Computed values

r²SCAN + transition-state theory predicts that interstitial hydrogen in amorphous indium silicon oxide (In:Si = 14:1) (S4 (152-atom structural model)) (remark: a learned potential made the glass; the activation energy is too high, to judge by measurements on In-Ga-Zn oxides) has an activation energy for defect diffusion (charge +1, 100–400 °C) of 0.97 eV and an Arrhenius pre-exponential of the diffusivity as log10(D_0 in cm²/s), q = +1, T = 100–400 °C of -2.0.